Computed values

r²SCAN+rVV10 gives C10H20CuN2O6 (space group P2_1/c) an electron effective mass along the b axis of 16 mₑ.

r²SCAN+rVV10 predicts that Cl6CsMgPb (space group P312) has an effective mass of electrons in the (001) plane of 2.2 mₑ.